formula; symmetry; theory; remark; formation energy per atom [eV atom⁻¹]
Rb2SnGeSbBi; Cm, no. 8; DFT-PBEsol; -; -0.24
Zn3ScAlS6; R3m, no. 160; GAM; doubtful: it includes the strain energy of another functional's geometry; -0.65